DFT results

| Crystal | Space group | Case | Theory | Remark | Calculated energy gap [eV] | measured |
|---|---|---|---|---|---|---|
| CaFAt | P4/nmm, no. 129 | freestanding sheet, 2-layer | vdW-DF2 | - | 3.07 | - |
| LiNbO3-type magnesium titanate(11-20) | - | 10.1-Å-thick slab | r2SCAN+D3(BJ) | - | 3.30 | bulk MgTiO3 (R-3): band gap = 3.7 eV (298 K) |
| TaMn(110) | Pm-3m, no. 221 | 10.7-Å-thick slab | HISS | - | 0.00 | - |
| BaMgSi | Pnma, no. 62 | - | revM06 | - | 1.39 | - |
| Mg4GaSn5(110) | P4/mmm, no. 123 | 9.4-Å-thick slab | DFT (PBEsol) | - | 0.00 | - |
| Sc4CoCu3(110) | P4/mmm, no. 123 | 8.9-Å-thick slab | HISS | - | 0.00 | - |
| PtAg3Zn4 | - | (110)-oriented slab, approximately 8 Å thick, with Cu on the outermost Ag sites | hybrid DFT (HSE06) | - | 0.00 | - |
| NbNi2 | - | (001)-oriented slab, approximately 11 Å thick, indexed in the unit cell of the ordered structure | AM05 | - | 0.00 | - |
| BaBi2O6(010) | Fddd, no. 70 | 4.0-Å-thick slab | hybrid DFT (HSE06) | - | 3.02 | bulk BaBi2O6 (P-31m): optical gap = 2.6 eV (diffuse reflectance) |
| RuZn2Si | - | (10-10)-oriented slab, slab thickness of about 10 Å, indexed in the ordered cell, Ru atoms nearest the surface replaced with Rh | DFT (PBEsol) | - | 0.00 | - |
| PtCuAl4(001) | C2/m, no. 12 | 7.0-Å-thick slab | hybrid DFT (HSE06) | - | 0.00 | - |
| Sr3Lu2O5Te | P4/mmm, no. 123 | - | hybrid DFT (HSE06) | - | 3.02 | - |
| LaRhGe(110) | I4_1md, no. 109 | 7.6-Å-thick slab | HISS+SOC | - | 0.00 | - |
| Ti2Se3 | R-3c | (11-20) surface, 12.5 Å film | r2SCAN+D3(BJ)-ATM | - | 0.00 | - |
| WAlO4(010) | P2_1/c, no. 14 | 9.0-Å-thick slab | HISS | doubtful | 0.49 | - |
| CuSn2 | Fm-3m, no. 225 | - | HISS | - | 0.00 | - |
| KBaHgSb(110) | F-43m, no. 216 | 5.8-Å-thick slab | hybrid DFT (HSE06) | - | 1.39 | - |
| rubidium(001) | I4/mmm, no. 139 | 21.3-Å-thick slab | MS1 | - | 0.00 | bulk Rb (phase not stated): band gap = 0 eV (a metal, no gap) |
| TiVRuSn(110) | F-43m, no. 216 | 6.7-Å-thick slab | DFT (PBEsol) | - | 0.00 | - |
| SrCo2Ga2(100) | I4/mmm, no. 139 | 8.3-Å-thick slab | hybrid DFT (HSE06) | - | 0.00 | - |
| AgCu3Al2(11-20) | P3m1, no. 156 | 4.1-Å-thick slab | hybrid DFT (HSE06) | - | 0.00 | - |
| Pd5Sn | Cmmm, no. 65 | - | HISS | - | 0.00 | - |
| IrAsTe(001) | P2_13, no. 198 | 12.3-Å-thick slab | HISS | - | 1.08 | - |
| Sr3IrN3 | P6_3/m, no. 176 | - | DFT (r2SCAN) | - | 0.00 | - |